Simulation summary

crystal  symmetry  functional  formation enthalpy [eV/atom]
orthorhombic Cd1 Mg1 S1 Te1  Pmm2  PET-OMAD-S (machine-learned potential)  -0.78
tetragonal K1 Na1 O4 Os1  I-4  hybrid DFT (HSE06)  -1.29